DFT results

DFT (PBEsol) gives trigonal MoSi₃C₄ (space group #156) a K0 of 221 GPa.
PET-OMat-S (machine-learned potential) gives Ni6CSi2 (space group P-62m) a K0 of 218 GPa.
SevenNet-0 (machine-learned potential) gives Cd3HgS3Se (space group P3m1) a K0 of 48 GPa.
Experimentally, Cr (Im-3m) has a bulk modulus of 160.1 GPa (293 K). SevenNet-l3i5 (machine-learned potential) gives cubic Cr (space group #229) a K0 of 256 GPa.
SevenNet-l3i5 (machine-learned potential) predicts that cubic TlFeCo₂ (space group #225) has a K0 of 114 GPa.
DFT (PBE) gives tetragonal ordered Sn₀.₅Ge₀.₅C₃ (space group #111) a K0 of 219 GPa.
Stillinger-Weber (force field) predicts that trigonal ZnCd₂Te₃ (space group #156) has a K0 of 47 GPa.
MACE-MPA-0 (machine-learned potential) gives Mg3HgO4 (space group Cmmm) a K0 of 134 GPa.
DFT (PBE) predicts that hexagonal TiNbSi₂ (space group #187) has a K0 of 148 GPa.
PET-OMat-S (machine-learned potential) predicts that hexagonal Cu₂Th (space group #191) has a K0 of 95 GPa.
PET-MAD-S 1.6 (machine-learned potential) gives CsRbAgInI6 (space group F-43m) a K0 of 23 GPa.
SevenNet-0 (machine-learned potential) gives monoclinic WHfO₄ (space group #7) a K0 of 153 GPa.
MACE-MPA-0 (machine-learned potential) gives tetragonal Ru₉NbTaTi (space group #99) a K0 of 246 GPa.
GFN1-xTB (tight binding) predicts that orthorhombic ordered AlP₀.₂₅As₀.₇₅ (space group #38) has a K0 of 68 GPa.
PET-MAD-S 1.6 (machine-learned potential) gives hexagonal AlTi₃Ge₂ (space group #194) a K0 of 103 GPa.
MACE-MPA-0 (machine-learned potential) gives Mo5Ag (space group P2/m) a K0 of 229 GPa.